HSE06+BSE predicts that monoclinic aluminum niobate (+3% shear deformation between [100] and [010]) has a binding energy of the lowest direct exciton of 1.100 eV, an energy of the lowest bright exciton of 4.523 eV and a refractive index at 589 nm with excitons of 2.075.
HSE06+BSE gives TiP2O6F2 [P-3] a binding energy of the lowest direct exciton of 1.462 eV, an energy of the lowest bright exciton of 3.569 eV and a refractive index at 589 nm with excitons of 1.908.
HSE06+BSE predicts that K2LiGaF6 [Fm-3m] (under an applied pressure of 2.5 GPa) has a binding energy of the lowest direct exciton of 2.192 eV, an energy of the lowest bright exciton of 7.444 eV and a refractive index at 589 nm with excitons of 1.523.
HSE06+BSE gives C7H9N [C2/c] (at 3 GPa) a binding energy of the lowest direct exciton of 2.145 eV, an energy of the lowest bright exciton of 3.841 eV and a refractive index at 589 nm with excitons of 1.934.
G0W0+BSE predicts that Cl (chlorine) [P2_1/c] has a binding energy of the lowest direct exciton of 1.744 eV and a refractive index at 589 nm with excitons of 1.967.
HSE06+BSE predicts that RbNa2VO4 [I-42m] has a binding energy of the lowest direct exciton of 2.740 eV, an energy of the lowest bright exciton of 3.229 eV and a refractive index at 589 nm with excitons of 1.754.
HSE06+BSE gives B2S2O9 [C2] ((001) plane strained biaxially by +1.5%) a binding energy of the lowest direct exciton of 2.370 eV, an energy of the lowest bright exciton of 6.999 eV and a refractive index at 589 nm with excitons of 1.673.
G0W0+BSE predicts that MgLa2HfO6 [R-3] (remark: doubtful) has a binding energy of the lowest direct exciton of 0.670 eV, an energy of the lowest bright exciton of 6.512 eV and a refractive index at 589 nm with excitons of 2.064.
G0W0+BSE gives pyrite-type GeN2 (ε_[111] = -3%, uniaxial) a binding energy of the lowest direct exciton of 0.328 eV, a reflectance at 589 nm of 19.00 % and a refractive index at 589 nm of 2.545.
HSE06+BSE predicts that Sr2AlNbO6 (strontium aluminum niobate) [Fm-3m] has a binding energy of the lowest direct exciton of 0.749 eV and a refractive index at 589 nm with excitons of 2.186.
HSE06+BSE predicts that Li2MgF4 [Cmmm] has a binding energy of the lowest direct exciton of 2.087 eV, an energy of the lowest bright exciton of 8.046 eV and a refractive index at 589 nm with excitons of 1.427.
HSE06+BSE predicts that Ba3Ti2O7 [Imm2] has a binding energy of the lowest direct exciton of 0.479 eV, an energy of the lowest bright exciton of 3.268 eV and a refractive index at 589 nm with excitons of 2.323.